Simulation summary

Q: What does HSE06 on r2SCAN+rVV10 geometries give for a vacancy of O at the 180° domain wall on (100) in polar orthorhombic (Pca21) HfO2 (with the tetragonal pattern reversed and the polar layers in register, charge +2, defect at (0.25, 0.75, 0.25) of the non-polar parent's cell, 3-fold O site, one defect per 51 Å² of wall) (remark: not checked against measurements; the wall slides freely from some places; the wall is held partway through a step, so it depends on the defects' spacing; uncorrected for its images' field, which can attract the wall)?
A: The defect-to-DW binding energy (positive means attraction) is 1.259 eV.

Q: What does r2SCAN+rVV10 give for C_N substitutional defect at the 180° DW on (21-30) in wz-AlN (inversion domain boundary (IDB*) stepping via migration of its kinks, kink spacing 2½ cells, +2% biaxial strain normal to the polar axis, q = -1, 82 Å² of wall per defect) (remark: not checked against measurements; uncorrected for its images' field, which can attract the wall)?
A: The defect-to-DW binding energy (positive means attraction) is 0.014 eV and the absolute value of the defect energy difference between the two domains is 0.000 eV.

Q: What does r2SCAN+rVV10 give for substitutional Mn on the Ti site at the (101)-oriented head-to-tail 90° domain wall of tetragonal PbTiO3 (0 charge state, defect on the (0.5, 0.5, 0.5) site of the nonpolar parent phase's unit cell, one defect for every 89 Å² of wall) (remark: not checked against measurements)?
A: The defect-to-DW binding energy (positive means attraction) is 0.072 eV and the absolute value of the defect energy difference between the two domains is 0.000 eV.

Q: What does HSE06 on r2SCAN+rVV10 geometries give for an Al_Hf–V_O pair at the 180° domain wall lying in the (010) plane of the polar o-phase (Pca2₁) of Hf0.5Zr0.5O2 (with the tetragonal pattern reversed and the polar layers in register, which is locally Pbca, cations ordered in planes that alternate along c, charge +1, defect at (0, 0, 0) and (0.25, -0.25, -0.25) of the non-polar parent's cell, 3-fold O site, one defect per 53 Å² of wall) (remark: not checked against measurements; uncorrected for its images' field, which can attract the wall)?
A: The defect-to-DW binding energy (positive means attraction) is -0.004 eV and the absolute value of the defect energy difference between the two domains is 0.718 eV.